Calculated properties

HSE06-D3(BJ)//r2SCAN+rVV10 with a ωB97M-V cluster correction gives the etch step (*O)2(*S)SiF + H(g) → (*O)2SiHF + *S• (H• breaking the Si-S back bond, from the Si side; S in place of one of the site's O neighbours) on OH-terminated SiO2(101) (α-cristobalite, single silanols, 4.9 OH nm⁻²) (1.63 nm² cell) (remark: not checked against measurements) a ΔE_ads prior to reaction (< 0 when bound) of 0.01 eV and a reaction energy from separated reactants to product of 0.33 eV.
rev-vdW-DF2//r2SCAN+rVV10 predicts that the reaction Si-H* + SiH3(NiPr2) → Si-SiH3* + HNiPr2 (ligand exchange on a hydrogen-ended surface) on Si(110):H with one H bonded to each outermost Si (1.25 nm² cell) (remark: not checked against measurements) has an adsorption energy of the reactant before it reacts (negative values mean binding) of -0.43 eV, a reaction energy from separated reactants to separated products of 0.04 eV, an energy of reaction from isolated reactants to adsorbed products, before any product desorbs of -0.26 eV and a desorption energy of the volatile product of 0.30 eV.
RPBE//r2SCAN+rVV10 gives the ligand transfer F* + Si(CH3)4 → CH3* + SiF(CH3)3, which hands CH3 to a top Y atom (originally bonded to 8 F) on YF3(010) (1.66 nm² cell) (remark: not checked against measurements) a ΔE_ads before reaction (negative if bound) of 0.46 eV, a reaction energy from the separated reactants to the separated products of 1.38 eV, an energy of reaction from the isolated reactants to the adsorbed products, without desorption of 1.70 eV and an energy to desorb the gaseous product of -0.31 eV.
RPBE//r2SCAN+rVV10 predicts that the reaction O-H* + ZnEt2 → O-ZnEt* + C2H6 (first ligand exchange) on a-HfO2 surface, OH coverage 6.7 nm⁻² (1.19 nm² cell) (remark: not checked against measurements; one patch of a glass that a learned potential made) has an adsorption energy of the reactant before it reacts (negative values mean binding) of 0.60 eV, a reaction energy from separated reactants to separated products of -0.95 eV, a reaction energy from separated reactants to separated products, best site found of -0.94 eV, an energy of reaction from isolated reactants to adsorbed products, before any product desorbs of -0.81 eV and a desorption energy of the volatile product of -0.14 eV.
rev-vdW-DF2//r2SCAN+rVV10 gives the reaction N2H4 → NH2* + NH2* (dissociative adsorption) on Cu(100) surface, no adsorbates or surface termination groups (1.01 nm² cell) (remark: not checked against measurements) an adsorption energy of the reactant before it reacts (negative values mean binding) of -0.98 eV and a reaction energy relative to the separated reactants of -2.32 eV.
RPBE//r2SCAN+rVV10 gives the reaction N-H* + SiMe2Cl2 → N-SiMe2Cl* + HCl (first ligand exchange) on β-Si3N4(0001) terminated with 6.0 NH2 and 6.0 NH groups per nm² (1.50 nm² cell) (remark: not checked against measurements) a ΔE_ads of the pre-reaction complex (negative when bound) of 0.18 eV.
HSE06-D3(BJ)//r2SCAN+rVV10 predicts that the reaction O-H* + ZnEt2 → O-ZnEt* + C2H6 (first ligand exchange) on chlorinated α-Al2O3(0001), with 5.1 terminal Cl and 5.1 bridging OH per nm² (1.37 nm² cell) (remark: not checked against measurements) has an adsorption energy of the reactant before it reacts (negative values mean binding) of -0.43 eV, a reaction energy from separated reactants to separated products of -1.47 eV, a reaction energy from separated reactants to separated products, best site found of -1.82 eV, an energy of reaction from isolated reactants to adsorbed products, before any product desorbs of -1.67 eV and a desorption energy of the volatile product of 0.20 eV.
RPBE//r2SCAN+rVV10 gives the etch step ClF3(g) → ClF2 (near the surface, with no covalent bond to it) + F (on 3 Mo), where the ClF2 is held as an anion (ClF3 breaking its Cl-F bond) on monolayer MoS2 with one in 16 top-layer S atoms missing (1.40 nm² cell) (remark: not checked against measurements) a ΔE_ads prior to reaction (< 0 when bound) of 0.04 eV and a reaction energy from separated reactants to product of -2.85 eV.
ωB97M-V//r2SCAN+rVV10 predicts that the reaction H(g) + NH2* → NH* + H2(g) (abstraction by a radical) at a surface C atom at a step's edge on otherwise H-terminated 4H-SiC(0001) with bilayer steps (a neighbouring C bears H, 2.62 nm² cell) (remark: not checked against measurements) has an adsorption energy of the reactant before it reacts (negative values mean binding) of 0.03 eV, an energy of reaction from isolated reactants to adsorbed products, before any product desorbs of -0.58 eV and a desorption energy of the volatile product of 0.08 eV.
rev-vdW-DF2//r2SCAN+rVV10 gives the reaction Ga(C2H5)3(g) → Ga(C2H5)2* + C2H5* (dissociative adsorption; Ga(C2H5)2 goes to the P atom and C2H5 to the Ga atom) at two bonded surface atoms (bare Ga and bare P) on clean (110)-oriented GaP surface (1.25 nm² cell) (remark: not checked against measurements) a ΔE_ads of the pre-reaction complex (negative when bound) of -1.31 eV and a reaction energy relative to the separated reactants of -1.60 eV.
rev-vdW-DF2//r2SCAN+rVV10 gives the etch step *ZrF4 + HCl(g) → *ZrF4-Cl + H (on 1 O), where Cl is shared with Zr (HCl splitting its H-Cl bond) on fluorinated monoclinic ZrO2(-111), with 18.0 F per nm² (at a site with one Zr that starts bonded to O at 1.97, O at 1.99, O at 2.24, F at 2.02, F at 2.07, F at 2.16 and F at 2.36 Å, 1.33 nm² cell) (remark: not checked against measurements; the surface is metastable, as it has a lower form) a ΔE_ads prior to reaction (< 0 when bound) of -0.33 eV.
RPBE//r2SCAN+rVV10 predicts that the reaction SiH4(g) → SiH3* + H* (dissociative adsorption; SiH3 goes to the N atom and H to the Ga atom) at two top atoms that face each other across a trough (bare Ga and bare N) on GaN(10-10) surface without adsorbates (1.32 nm² cell) (remark: not checked against measurements) has an adsorption energy of the reactant before it reacts (negative values mean binding) of 0.05 eV and a reaction energy relative to the separated reactants of -0.96 eV.
HSE06-D3(BJ)//r2SCAN+rVV10 predicts that the reaction GeH4(g) + H* → GeH3* + H2(g) (exchange with a surface group; the molecule's Ge atom gives one of its own H atoms to the leaving group, and takes the surface's) at a surface Sn atom next to Ge on H-terminated Ge(001)-(2×1) (2.56 nm² cell) (remark: not checked against measurements) has an adsorption energy of the reactant before it reacts (negative values mean binding) of -0.32 eV and a reaction energy from separated reactants to separated products, best site found of -0.62 eV.
ωB97M-V//r2SCAN+rVV10 gives the ligand transfer F* + AlCl(CH3)2 → CH3* + AlFCl(CH3), which hands CH3 to a top La atom (originally bonded to 9 F; already with 2 CH3 in place of as many F) on LaF3(0001) (1.33 nm² cell) (remark: not checked against measurements) a ΔE_ads before reaction (negative if bound) of -1.87 eV and an energy of reaction from the isolated reactants to the adsorbed products, without desorption of -1.00 eV.
ωB97M-V//r2SCAN+rVV10 predicts that the ligand transfer F* + TiCl4 → Cl* + TiFCl3, which hands Cl to a top Zr atom (originally bonded to 6 F; already with 1 Cl in place of as many F) on β-ZrF4 (100) surface (1.54 nm² cell) (remark: not checked against measurements) has a ΔE_ads before reaction (negative if bound) of -0.79 eV, a reaction energy from the separated reactants to the separated products of 0.27 eV, an energy of reaction from the isolated reactants to the adsorbed products, without desorption of -0.35 eV and an energy to desorb the gaseous product of 0.62 eV.
rev-vdW-DF2//r2SCAN+rVV10 predicts that the reaction NH3(g) + H* → NH2* + H2(g) (exchange with a surface group; the molecule's H atom bonds to the surface group's H atom, and the rest of the molecule stays on the surface) at a surface In atom on otherwise clean InN(11-20) (1.40 nm² cell) (remark: not checked against measurements) has an adsorption energy of the reactant before it reacts (negative values mean binding) of -1.51 eV, a reaction energy from separated reactants to separated products of 0.12 eV, an energy of reaction from isolated reactants to adsorbed products, before any product desorbs of 0.01 eV and a desorption energy of the volatile product of 0.10 eV.
r2SCAN+rVV10 predicts that the etch step (*Ge)GeH2F + HCl(g) → *GeH + GeH2ClF(g) (HCl breaking the last Ge-Ge back bond) on Ge(111), with one H on each top Ge atom (1.25 nm² cell) (remark: not checked against measurements) has a ΔE_ads prior to reaction (< 0 when bound) of -0.32 eV, a reaction energy from separated reactants to separated products of -0.14 eV, a ΔE_rxn from isolated reactants to adsorbed products (before desorption) of -0.35 eV and an E_des of the gaseous product of 0.21 eV.
rev-vdW-DF2//r2SCAN+rVV10 predicts that the reaction AlCl3(g) → AlCl2* + Cl* (dissociative adsorption; AlCl2 goes to the N atom and Cl to the Al atom) at two bonded surface atoms (bare Al and bare N) on clean (11-20)-oriented AlN surface (1.07 nm² cell) (remark: not checked against measurements) has a ΔE_ads of the pre-reaction complex (negative when bound) of -3.56 eV and a reaction energy relative to the separated reactants of -2.37 eV.
rev-vdW-DF2//r2SCAN+rVV10 predicts that the reaction O-ZnMe* + H2O → O-Zn(OH)* + CH4 (co-reactant's ligand exchange; following O-H* + ZnMe2 → O-ZnMe* + CH4; the grafted Zn is bonded to one O and one OH of the surface) on hydroxylated rutile SnO2(110), with 4.7 terminal OH and 4.7 bridging OH per nm² (1.29 nm² cell) (remark: not checked against measurements; sensitive to the slab's thickness) has an adsorption energy of the reactant before it reacts (negative values mean binding) of -0.71 eV and a reaction energy from separated reactants to separated products, best site found of -0.41 eV.
RPBE//r2SCAN+rVV10 predicts that the etch step *ZnF + HF(g) → *ZnF-F + H (on 1 O), where F is shared with Zn (HF splitting its H-F bond; once the site has reacted with 1 HF) on bare wurtzite ZnO(10-10) (1.34 nm² cell) (remark: not checked against measurements) has a ΔE_ads prior to reaction (< 0 when bound) of -0.68 eV, a reaction energy from separated reactants to product of -0.66 eV and a ΔE of the same dissociation, separated reactants to lowest-energy product found, bonding not necessarily as in the equation of -0.79 eV.
RPBE//r2SCAN+rVV10 gives the ligand transfer F* + SiBr(CH3)3 → Br* + SiF(CH3)3, which hands Br to a top Ga atom (originally bonded to 3 F and 2 O) on fluorinated β-Ga2O3(010) with 11.6×10¹⁴ F/cm² (1.37 nm² cell) (remark: not checked against measurements; the surface is metastable, as it has a lower form) a ΔE_ads before reaction (negative if bound) of 0.20 eV, an energy of reaction from the isolated reactants to the adsorbed products, without desorption of -0.13 eV and a ΔE (separated reactants → separated products, most stable surface structure found) of -0.75 eV.
rev-vdW-DF2//r2SCAN+rVV10 gives the ligand transfer F* + SiHCl(CH3)2 → Cl* + SiHF(CH3)2, which hands Cl to the added Zn atom (originally bonded to 5 F) on ZnF2(110) plus one ZnF2 unit (1.65 nm² cell) (remark: not checked against measurements) a ΔE_ads before reaction (negative if bound) of -0.98 eV, an energy of reaction from the isolated reactants to the adsorbed products, without desorption of -1.41 eV and a ΔE (separated reactants → separated products, most stable surface structure found) of -0.79 eV.
r2SCAN+rVV10 predicts that the etch step CH2F2(g) → CH2F (on 1 O and 1 Ti) + F (on 1 Ti) (CH2F2 breaking its C-F bond) on bare tetragonal SrTiO3(001), TiO2-ended (1.21 nm² cell) (remark: not checked against measurements) has a ΔE_ads before reaction (negative if bound) of -0.69 eV and a reaction energy from the separated reactants to the product of -2.29 eV.
rev-vdW-DF2//r2SCAN+rVV10 predicts that the ligand transfer F* + GeCl4 → Cl* + GeFCl3, which hands Cl to the added Al atom (originally bonded to 5 F) on defective α-AlF3(01-12) surface with one AlF3 added as an ad-unit (1.92 nm² cell) (remark: not checked against measurements) has a ΔE_ads before reaction (negative if bound) of -0.54 eV, an energy of reaction from the isolated reactants to the adsorbed products, without desorption of 0.30 eV and a ΔE (separated reactants → separated products, most stable surface structure found) of 0.43 eV.
HSE06-D3(BJ)//r2SCAN+rVV10 with a CCSD(T) cluster correction predicts that the etch step (*C)2(*CF)CF + HF(g) → (*C)2CF2 + *CHF (HF breaking the C-C dimer bond) on diamond(100)-(2×1), with one F on each dimer atom (1.01 nm² cell) (remark: not checked against measurements) has a ΔE_ads prior to reaction (< 0 when bound) of -0.06 eV and a reaction energy from separated reactants to product of 5.81 eV.
rev-vdW-DF2//r2SCAN+rVV10 gives the ligand transfer F* + SnCl4 → Cl* + SnFCl3, which hands Cl to a top Hf atom (originally bonded to 6 F) on HfF4(100) (1.52 nm² cell) (remark: not checked against measurements) a ΔE_ads before reaction (negative if bound) of -0.49 eV, a reaction energy from the separated reactants to the separated products of 0.58 eV, an energy of reaction from the isolated reactants to the adsorbed products, without desorption of -0.07 eV and an energy to desorb the gaseous product of 0.66 eV.
rev-vdW-DF2//r2SCAN+rVV10 gives the ligand transfer O* + Hacac → O-H* + acac*, which hands acac to a top W atom (originally bonded to 5 O) on clean m-WO3(001) (1.08 nm² cell) (remark: not checked against measurements) a ΔE_ads before reaction (negative if bound) of -1.13 eV.
rev-vdW-DF2//r2SCAN+rVV10 predicts that the reaction BH3 → BH2* + H* (dissociative adsorption) on Ta(110) surface, no adsorbates or surface termination groups (1.23 nm² cell) (remark: not checked against measurements) has an adsorption energy of the reactant before it reacts (negative values mean binding) of -2.78 eV, a reaction energy relative to the separated reactants of -3.21 eV and an energy of reaction from isolated reactants to product, at the best site identified of -3.40 eV.
HSE06-D3(BJ)//r2SCAN+rVV10 predicts that the ligand transfer F* + SiHCl(CH3)2 → Cl* + SiHF(CH3)2, which hands Cl to a top Cd atom (originally bonded to 7 F) on CdF2(111) (1.50 nm² cell) (remark: not checked against measurements) has a ΔE_ads before reaction (negative if bound) of -0.55 eV, a reaction energy from the separated reactants to the separated products of -1.21 eV, an energy of reaction from the isolated reactants to the adsorbed products, without desorption of -1.63 eV and an energy to desorb the gaseous product of 0.42 eV.
rev-vdW-DF2//r2SCAN+rVV10 predicts that the etch step *YCl + HCl(g) → *YCl-Cl + H (on 1 O) (HCl splitting its H-Cl bond; once the site has reacted with 1 HCl) on adsorbate-free bixbyite Y2O3(111) (1.94 nm² cell) (remark: not checked against measurements) has a ΔE_ads prior to reaction (< 0 when bound) of -0.33 eV and a reaction energy from separated reactants to product of -1.45 eV.
r2SCAN+rVV10 predicts that the reaction AsH3(g) → AsH2* + H* (dissociative adsorption; AsH2 goes to the As atom and H to the Si atom) at the two atoms of one dimer (bare Si and bare As) on adsorbate-free Si(001)-(2×1) (2.36 nm² cell) (remark: not checked against measurements; the adsorbed state is at another site) has an adsorption energy of the reactant before it reacts (negative values mean binding) of -1.03 eV.
RPBE//r2SCAN+rVV10 predicts that the etch step H(g) → H (on the site's neighbour Ge), with the surface's Si-Ge parted (the first reaction of H• near the Si-Ge back bond of (*Ge)2SiCl2; once the site has reacted with 1 Cl2) on Cl-terminated Si0.5Ge0.5(100)-(2×1) with one Cl per dimer atom (near the site: one Ge that starts bonded to Si at 2.37, Si at 2.39, Si at 2.42 and Ge at 2.47 Å, 1.22 nm² cell) (remark: not checked against measurements; includes the strain of a crowded layer; one random arrangement of the alloy) has a ΔE_ads prior to reaction (< 0 when bound) of 0.10 eV and a reaction energy from separated reactants to product of -1.01 eV.